Calculated properties

The point defect Hf_{Al} in aluminum nitride (AlN) (charge -1, spin 1, about Cs symmetry, nucleus: Hf with 5 N at 2.06 to 2.80 Å, part of the defect and with the most spin) was studied in HSE06 (remark: hardly checked against measurements for such a metal; the ground state is unsure; the orbital term is left out, and may be large; the isotropic part lacks core polarization), where its Hf-177 isotropic HFCC equals 82.5 MHz and its dipolar ¹⁷⁷Hf hyperfine coupling constant T (A∥ = a_iso + 2T) equals 13.1 MHz.
Within r2SCAN+rVV10, ZnEt2 adsorbed on bare NiO(100) (coverage 0.73 per nm², intact) (remark: no Hubbard U) is found to have a slab deformation energy of 0.14 eV, an adsorbate strain energy (distortion/interaction analysis) of 0.38 eV, an interaction energy of adsorbate and substrate frozen in their adsorbed geometries of -1.89 eV and a nonlocal vdW term of the adsorption energy of -0.55 eV.
Within LAK on r2SCAN geometries, a Zn atom (bonded to 4 O; 3.16 Å from the defect) at interstitial H (charge +1; as a hydroxyl; nearest metals Zn at 2.4 Å, Zn at 2.5 Å, Zn at 2.5 Å, In at 2.8 Å and Zn at 2.9 Å) in amorphous In-Zn oxide (In:Zn = 2:1) (remark: such values missed their lab check; a learned potential made the glass) is found to have a ⁶⁷Zn quadrupole coupling constant (C_Q) of 26.2 MHz.
Within LAK on r2SCAN geometries, Zn2SnO4 (P4122):W_Sn 12.5%, 1.5×10²¹ cm⁻³ (neutral dopants arranged periodically, fixed undoped r2SCAN cell, without spin-orbit interaction) (remark: not checked against measurements; dopant states pin the Fermi level, so the carrier count is an estimate) is found to have a M_tot per dopant of 1.92 Bohr magnetons, a local spin moment m_W of 1.51 Bohr magnetons and a magnetic moment on the atoms neighboring W of 0.07 Bohr magnetons.